First-principles data

HSE06 predicts that Mn on C's site in C [Fd-3m] (charge +1, spin 1, about C3v symmetry) has a total spin-up minus spin-down population of the C atoms of -0.26 electrons and a total spin-up minus spin-down population of the Mn atoms of 2.26 electrons.
HSE06 predicts that F on C's site next to Ga on Si's site in 4H-SiC [P63mc] (4H polytype, charge +1, spin 1/2, on the hexagonal site of Si and the quasi-cubic site of C, about C1 symmetry) (remark: this charge is never the stable one) has a total spin-up minus spin-down population of the C atoms of 0.20 electrons, a total spin-up minus spin-down population of the F atoms of 0.12 electrons, a total spin-up minus spin-down population of the Ga atoms of 0.06 electrons and a total spin-up minus spin-down population of the Si atoms of 0.61 electrons.